Simulation summary

boron nitride, N recoil, hexagonal BN structure, atom with 3 B neighbours, 192 atoms at 0 K, lattice from r2SCAN+rVV10, recoil direction [1 -0.27 -0.73 -0.74] (64° from a bond), passing 0.7 Å from the B atom 4.0 Å along the path, one run with a 29.7 eV recoil
functional: PBEsol on r2SCAN geometries
remark: not checked against measurements
excess potential energy ΔE_pot over the pristine lattice at the trajectory's highest-energy snapshot: 21.00 eV